compound & symmetry & case & method & remark & result \\
\hline
TiNiBe & No. 63 & - & r2SCAN & - & D$_{calc}$ 5.58 g/cc; formation energy ΔE$_{cp}$ relative to the most competing phases 22 meV/atom; cohesive energy 4.76 eV/atom; density of states at the Fermi level 0.87 per eV per atom \\
Pd$_{5}$Cl$_{14}$ & No. 12 & gap: HSE06, wavelength: 589, thickness: 500 & r2SCAN+rVV10 with independent particles and HSE06's gap, where absorption reaches 1 per μm & by direct transitions alone, 0.03 eV above the indirect gap & photon energy at which the absorption coefficient reaches 1 μm⁻¹ 1.08 eV \\
rock-salt NaF & Fm-3m & - & an optimally tuned hybrid (PBE-based) & - & min. direct gap minus E$_{g}$ (optimally tuned hybrid DFT) 0.00 eV; optimally tuned short-range exact-exchange fraction 48.3 %; position variance ⟨r²⟩ − ⟨r⟩² of the tuning Wannier function 0.59 Å² \\
LaCu$_{5}$S$_{4}$ & No. 13 & - & PBE & - & V/N 18.0 A^3/atom \\
NaLiBa$_{2}$F$_{6}$ & No. 148 & - & r2SCAN & - & magnetic moment per atom 0.00 μB per atom \\
CsSc(SH)$_{4}$ & No. 82 & - & HSE06 & - & calculated E$_{gap}$ 4.56 eV \\
PdCrCl$_{6}$ & No. 12 & - & r2SCAN+U+rVV10 & - & D$_{calc}$ 3.40 g/cc; formation energy ΔE$_{cp}$ relative to the most competing phases 15 meV/atom \\
Li$_{2}$Nb$_{3}$Tc$_{3}$Te$_{6}$ & No. 174 & - & r2SCAN+rVV10 & - & calculated direct gap E$_{g}$^dir 0.51 eV \\
NbNi5Te2 & I4/mmm & - & r2SCAN+rVV10 & - & magnetic moment per atom 0.00 μB per atom \\
Li$_{2}$Al$_{2}$SeSCl$_{4}$ & No. 3 & - & r2SCAN+rVV10 & - & D$_{calc}$ 2.25 g/cc; cohesive energy 3.88 eV/atom \\
Th$_{3}$MnAl$_{3}$Ge$_{2}$ & No. 189 & - & PBE & - & D$_{calc}$ 8.45 g/cc; formation energy ΔE$_{cp}$ relative to the most competing phases 9 meV/atom; cohesive energy 5.04 eV/atom; density of states at the Fermi level 0.47 per eV per atom \\
PdSi2S5 & Cm & - & optB86b-vdW & - & E$_{f}$ -0.58 eV/atom \\